We ran r²SCAN on an In atom (bonded to 5 O; 3.64 Å from the defect) at interstitial H (charge -1; as a hydroxyl; nearest metals In at 2.5 Å, Ga at 2.6 Å, Ga at 2.7 Å, In at 2.8 Å and Ga at 2.9 Å) in amorphous InGaZnO4 (remark: not checked against measurements; a learned potential made the glass; metals trap two of the electrons, and in HSE06 such forms are almost never as stable as charge +1; without the cell's charged background, about 0.2 eV higher per unit of positive charge; with the core hole its sign may differ) and found that its initial-state In 1s core-level shift (CLS) from the mean In binding energy in the defect-free film is 0.23 eV and its defect-induced initial-state shift in the In 1s binding energy of the same atom is 0.10 eV. When substitutional Zn at the Rh site 2.3 Å below the Al/Rh-terminated RhAl(110) surface is calculated with BEEF-vdW on rescaled rev-vdW-DF2 geometries (remark: the same calculation in rev-vdW-DF2 missed its lab check on pure metals), the Zn-for-Rh substitution energy vs. solid zinc and rhodium is 2.06 eV and the energy of segregation from the corresponding site 4.3 Å deep to this site (negative if favorable) is -0.56 eV. When gaseous MoF (name: molybdenum monofluoride) is calculated with ωB97X-D3(BJ), the q_Hirshfeld(Mo) is 0.33 e, the q_Hirshfeld(F) is -0.33 e, the Hirshfeld spin density on Mo is 4.88 and the Hirshfeld spin density on F is 0.12. We ran r2SCAN-D4//ωB97X-D3(BJ) on the gas-phase dissociative electron attachment e⁻ + TeMeCl → TeCl⁻ + CH3 (remark: not checked against measurements) and found that its thermochemical reaction threshold ΔE(0 K) is -0.20 eV. We ran r2SCAN on PBEsol geometries on amorphous Al3Ni (a-Al3Ni) (quenched from the melt) (remark: not fully relaxed; a learned potential made the glass) and found that its DOS at EF is 0.33 states/(eV atom) and its energy above the Pnma crystal is 0.142 eV/atom. When the aqueous equilibrium [TeOF2(OH)3]⁻ ⇌ [TeO2F2(OH)2]²⁻ + H⁺ is calculated with LC-ωPBE-D3(BJ)/SMD//B3LYP-D4 with no outer waters and a literature proton hydration energy (remark: the same calculation in ωB97M-V/SMD missed its lab check; the method's mean absolute error on like measurements is 4.1 log units), the acid dissociation constant (pKa) at 25 °C is 13.5. When an In atom (bonded to 6 O; 3.16 Å from the defect) at interstitial H (charge +1; as a hydroxyl; nearest metals In at 2.6 Å, Zn at 2.6 Å, In at 2.7 Å, In at 3.1 Å and In at 3.2 Å) in a-InZnO (In:Zn = 2:1) is calculated with LAK on r2SCAN geometries (remark: such values missed their lab check, which had only other elements; a learned potential made the glass; includes a lasting rearrangement of the glass; the sign means little, as η is near 1), the ¹¹⁵In quadrupolar coupling constant C_Q is -285 MHz. We ran scalar-relativistic r2SCAN on the Sc–Co pair (neutral atoms, isolated) (screened-to-unscreened ratio of the internuclear potential, for the lowest state found) (remark: not checked against measurements) and found that its φ(r = 0.5 Å) is 0.0640, its φ(r = 0.6 Å) is 0.0393 and its φ(r = 0.7 Å) is 0.0243. When Ru(CO)4 adsorbed on Ru(0001) is calculated with detailed balance with unit sticking on RPBE//rev-vdW-DF2 (remark: the same calculation in rev-vdW-DF2 missed its lab check on binding energies; some starts fell apart, so it may be short-lived), the log10(kd/s⁻¹) for desorption at 200 °C is -2.9, the log10(kd/s⁻¹) for desorption at 300 °C is 1.0 and the log10(kd/s⁻¹) for desorption at 400 °C is 3.7. When the reaction cyclo[CH(SiI2)CHCHCHCH]* → cyclo[CH(SiI)CHCHCHCH]* + I* on Si-terminated tetragonal MoSi2(112) is calculated with optB88-vdW//rev-vdW-DF2 (remark: the same calculation in rev-vdW-DF2 missed its lab check; the surface itself rearranges), the activation energy (Ea) relative to the adsorbed reactant state is 0.46 eV. When Nb2SnC MAX phase (P63/mmc) is calculated with r2SCAN + SOC + Boltzmann transport (remark: the same calculation in r2SCAN missed its lab check), the ρa(673 K), phonon-limited is 36.6 uOhm cm, the c-axis phonon-limited resistivity at 673 K is 82.7 uOhm cm and the directionally averaged electron-phonon resistivity at 673 K is 45.0 uOhm cm. When an ordered monolayer of the carboxylic acid C13H10O2 (R-COOH → RCOO* + ½ H2, R = biphenyl-4-yl) on Cu(111) (clean surface) (molecular coverage 4.55 nm⁻², 2 per periodic cell) is calculated with r2SCAN+rVV10 on rev-vdW-DF2 geometries (remark: not checked against measurements), the reaction energy per molecule relative to the uncoated surface and gas-phase molecules (negative = favorable) is -1.51 eV and the Φ_bare is 4.96 eV. When pseudomorphic W on Pd(110) (2 monolayers) is calculated with r2SCAN+rVV10 (remark: the slab's magnetism may be an artefact), the work function is 4.37 eV, the min. distance, first deposited layer to substrate palladium atoms is 2.71 Å, the mean Bader charge per first-layer atom is 0.48 e, the unsigned Hirshfeld spin moment per atom in the outermost layer is 0.19 μ_B and the εd − EF (top layer) is 0.23 eV. When rs-ZnO with 50 cation% Mg (σ = 0, single SQS configuration, Zn24Mg24O48) is calculated with r2SCAN+rVV10, the mean Zn charge state from Bader partitioning, positive for electron loss is 1.32 e, the mean Mg charge state from Bader partitioning, positive for electron loss is 1.75 e and the mean O charge state from Bader partitioning, positive for electron loss is -1.53 e. We ran HISS on a self-trapped hole center in the peroxide configuration (q = +2) in amorphous In-Ga-Zn oxide (4:2:3 cation ratio) (on atoms within a few Å of an O site at the VBM, initially bonded to Zn (1.90 Å), In (2.04 Å) and In (2.17 Å)) (remark: a learned potential made the glass; not checked against measurements, and a related check on crystals missed; one site in one model) and found that its trap depth Ec − Et (2+/0) is 1.51 eV and its trap level Et − Ev (2+/0) is 1.51 eV. When an O atom (bonded to 3 Ga at 1.85 to 1.96 Å) in a-InGaO (In:Ga = 1:2) (quenched sample no. 2, free of defects) is calculated with r2SCAN with semicore states (remark: such values missed their lab check; a learned potential made the glass), the ¹⁷O NMR quadrupolar coupling parameter C_Q is 4.90 MHz. We ran PBEsol ΔSCF on r2SCAN+rVV10 geometries on an N atom (bonded to N and 2 Ti of the surface) of reacted NF3 (split into N (on N and Ti) and 3 × F (on Ti)) on bare (100) face of TiN (coverage 0.86 × 10¹⁴ cm⁻²) (remark: its lab check passed, but had no case like this; other products may be lower) and found that its N 1s binding energy (referenced to the Fermi level, calibrated to one measured line) is 397.19 eV and its N 1s chemical shift referenced to the substrate's own N 1s line is -0.24 eV. When a C atom (bonded to H, 2 C and Ir; C-C 1.43 to 1.44 Å, C-Ir 2.11 Å; one of 2 alike) of gaseous (1,3-cyclohexadiene)(methylcyclopentadienyl)iridium (Ir(MeCp)(chd)) (free molecule) is calculated with r2SCAN+rVV10, the bonded C–H distance is 1.08 Å. When Rh_2 on monolayer h-BN (not reacted with the substrate) is calculated with rev-vdW-DF2 (remark: the same calculation in r2SCAN+rVV10 missed its lab check), the energy of the heaped or upright form less the flat-lying form is 0.46 eV. When gaseous MoCp2 (name: bis(cyclopentadienyl)molybdenum) is calculated with binary-encounter-Bethe (BEB) theory on Hartree-Fock orbitals with an ωB97M-V threshold (remark: not checked against measurements; Hartree-Fock's electronic state may differ from DFT's), the 8 eV total electron ionisation (EI) cross-section is 0.375 Å², the 10 eV total electron ionisation (EI) cross-section is 1.53 Å², the 12 eV total electron ionisation (EI) cross-section is 3.51 Å², the 15 eV total electron ionisation (EI) cross-section is 6.31 Å², the 20 eV total electron ionisation (EI) cross-section is 11.9 Å² and the 30 eV total electron ionisation (EI) cross-section is 19.9 Å². When the Pt(111)/Pca2_1-Hf0.5Zr0.5O2(111)/Pt(111) junction in short circuit (6 cation planes thick, ordered alloy, fcc Pt strained to fit the film, abrupt single-domain model, polarization counted from cubic fluorite, polarized from bottom to top, with one O vacancy just under cation plane 2 from the bottom (by its place in the cubic fluorite), on a site that is threefold in the bulk, one per 45 Å², neutral cell) is calculated with RPBE on r2SCAN+rVV10 geometries (remark: not checked against measurements; an electrode reconstructed; the defect is spread over several sites), the ΔE_vac (ref. O2, 0 K, uncorrected) is 3.32 eV. When the gas-phase ligand exchange MoOCl4 + AlH3 → MoH(O)Cl3 + AlH2Cl is calculated with ωB97X-D3(BJ), the new Al–Cl bond length in the second product is 2.10 Å, the Mayer bond order of the new Al-Cl bond in the second product is 1.18 and the net charge on Al in the second product from Hirshfeld population analysis is 0.52 e. When the recoil ejection of H from the surface of α-cristobalite SiO2(101) with 4.9 OCH3 per nm² (outward normal impulse on an outermost hydrogen atom bound to 1 surface carbon atom, 1.63 nm² simulation cell at 0 K) is calculated with RPBE on r2SCAN geometries (remark: not checked against measurements), the ΔE for removal of neutral H to infinity (all atoms frozen) is 4.59 eV. We ran r2SCAN+rVV10 on HfO2 (polar orthorhombic, No. 29) doped with Al and Nb on 6.25% and 6.25% of the cation sites respectively (σ = 0, single SQS configuration, Hf28Al2Nb2O64) and found that its mass density ρ is 9.931 g cm⁻³ and its effective phonon frequency of the polar modes is 306 1/cm.